Calculated properties

| Formula | Method | Remark | Log10 of the forward rate constant in s⁻¹ (200 °C) | Log10 of the forward rate constant in s⁻¹ (300 °C) | Log10 of the forward rate constant in s⁻¹ (400 °C) | Log10 of the backward rate constant in s⁻¹ (300 °C, per site at unit coverages) | Log10 of the reaction probability per collision from the gas (300 °C) |
|---|---|---|---|---|---|---|---|
| the reaction Ti(CH3CH(CH3)O)4* → Ti(CH3CH(CH3)O)3* + CH3CH(CH3)O* on Si-terminated C54-TiSi2(111) | harmonic transition-state theory on rev-vdW-DF2 | this method missed its lab check on barriers | -0.9 | 1.5 | 3.2 | -1.8 | -4.3 |